[WC] hafnium tungsten oxide HfWO5 (Pmn21): cell volume per atom = 14.2 Å^3/atom
[AM05] TiSi (Cmmm), +1.6% biaxial strain in the (010) plane: density of electronic states g(E) within roughly 0.2 eV on either side of the Fermi level = 0.512 states/eV per atom, strain energy Es = 3.831 meV per atom, mean in-plane stress (negative in compression) = 2.670 GPa
[r2SCAN] orthorhombic BaTiO3, -2.4% (100) biaxial strain: strain energy Es = 9.644 meV per atom, mean in-plane stress (negative in compression) = -5.043 GPa
[PBE] hafnium titanium niobium nitride HfTi2NbN4 (P2/m): density of electronic states g(E) within roughly 0.2 eV on either side of the Fermi level = 0.436 states/eV per atom